Computed values

fcc Cu(111) deposited on hexagonal Nb<sub>2</sub>GaC(0001) by r2SCAN+rVV10 -> work of separation 4.28 J/m², shortest distance across 2.48 Å, contact potential 0.01 eV
Ir(001) on a Co2Si-type Ni<sub>2</sub>Si(210) substrate by r2SCAN+rVV10 (remark: this method failed its lab check) -> work of separation 5.07 J/m², work of adhesion (at most twice the metal's surface energy) 5.07 J/m², contact angle 65 degrees
tetragonal TeO<sub>2</sub>(101) deposited on hexagonal WSe<sub>2</sub>(0001) by r2SCAN+rVV10 -> work of separation 0.27 J/m², shortest distance across 3.32 Å, interface dipole 0.05 eV
cubic LaPb<sub>3</sub>(100) deposited on cubic AgCl(100) by r2SCAN+rVV10 (remark: this method failed a lab check: work of separation) -> work of separation 1.22 J/m²